First-principles data

crystal, symmetry, theory, result
C8H9NO4S, P-1, r²SCAN+rVV10, first-neighbor distance r(O–S) 1.44 Å
Li2VF5, C2/c, r²SCAN+U, first-neighbor distance r(Li–F) 1.87 Å; first-neighbor distance r(V–F) 1.91 Å
Fr2PSe5, No. 2, r²SCAN+rVV10, first-neighbor distance r(P–Se) 2.16 Å; minimum Se–Se interatomic distance 2.31 Å; first-neighbor distance r(Fr–Se) 3.68 Å
Mg4Ir2Au, No. 139, r2SCAN, first-neighbor distance r(Mg–Au) 2.71 Å; first-neighbor distance r(Mg–Ir) 2.71 Å
C11H8AuCl2N, Cc, r²SCAN+rVV10, first-neighbor distance r(H–C) 1.08 Å; first-neighbor distance r(N–C) 1.34 Å; minimum C–C interatomic distance 1.38 Å; first-neighbor distance r(Au–C) 2.02 Å; first-neighbor distance r(Au–Cl) 2.29 Å
CaPt3, R-3m, r2SCAN, minimum Pt–Pt interatomic distance 2.66 Å; first-neighbor distance r(Ca–Pt) 3.07 Å
BaCuSb, I41md, r²SCAN+rVV10, first-neighbor distance r(Cu–Sb) 2.65 Å; first-neighbor distance r(Ba–Cu) 3.48 Å
MnCo, R-3m, r2SCAN, minimum Co–Co interatomic distance 2.47 Å; first-neighbor distance r(Mn–Co) 2.53 Å
Tc3P, I-42m, r2SCAN, first-neighbor distance r(Tc–P) 2.33 Å
Y4GeSe2, No. 63, r²SCAN+rVV10, first-neighbor distance r(Y–Se) 2.77 Å; first-neighbor distance r(Y–Ge) 2.86 Å
C6H2ClLi2N9, No. 1, r²SCAN+rVV10, first-neighbor distance r(N–H) 1.01 Å; first-neighbor distance r(C–N) 1.31 Å; first-neighbor distance r(Li–N) 1.94 Å; first-neighbor distance r(Li–Cl) 2.38 Å
Na2AgBr2Cl, I4/mmm, r²SCAN+rVV10, first-neighbor distance r(Na–Cl) 2.71 Å; first-neighbor distance r(Ag–Br) 2.79 Å
BaCaHgCl6, No. 163, r²SCAN+rVV10, first-neighbor distance r(Hg–Cl) 2.68 Å; first-neighbor distance r(Ca–Cl) 2.72 Å; first-neighbor distance r(Ba–Cl) 3.07 Å
C14H10N4S2, No. 14, r²SCAN+rVV10, first-neighbor distance r(C–H) 1.08 Å; first-neighbor distance r(C–N) 1.31 Å; minimum C–C interatomic distance 1.37 Å; first-neighbor distance r(C–S) 1.73 Å
Mg3HfZr3, No. 176, r2SCAN, first-neighbor distance r(Hf–Zr) 3.10 Å; first-neighbor distance r(Mg–Zr) 3.10 Å
Pd7InS2, No. 139, r2SCAN, first-neighbor distance r(Pd–S) 2.45 Å; first-neighbor distance r(Pd–In) 2.84 Å; minimum Pd–Pd interatomic distance 2.84 Å